tetragonal β-Bi2O3 by r2SCAN+rVV10 → static εr 35.6; vs experimental value: Bi2O3 (P21/c): static permittivity = 18.2 (298 K, at 2 MHz)